Compound; Symmetry; Case; Functional; DOS near EF (about ±0.2 eV) [states/eV per atom]; Elastic strain energy [meV/atom]; Average of the two in-plane principal stresses (tension taken as positive) [GPa]
NbO2; I41/amd; -0.5% biaxial strain in the (001) plane; PBE+D3(BJ)-ATM; 0.241; 1.248; -3.599